Computed values

r2SCAN+rVV10 gives Tl2U2ZrSe6 [C2/m] an average QTAIM atomic volume of Tl of 31.7 Å^3, an average QTAIM atomic volume of U of 22.0 Å^3, an average QTAIM atomic volume of Zr of 14.2 Å^3 and an average QTAIM atomic volume of Se of 34.3 Å^3. DFT-r2SCAN gives V5MnFe6 [Cmmm] a calculated electronic band gap of 0.00 eV. r2SCAN+U gives Ca2MnNbO6 [P21/m] a shortest Mn–O bond length of 1.95 Å, a shortest Nb–O bond length of 1.95 Å and a shortest Ca–O bond length of 2.33 Å. r2SCAN+rVV10 gives GaPSe2S2 [P1] a ⟨q_Bader⟩(Ga) of 1.17 e, a ⟨q_Bader⟩(P) of 1.02 e, a ⟨q_Bader⟩(Se) of -0.38 e and a ⟨q_Bader⟩(S) of -0.71 e.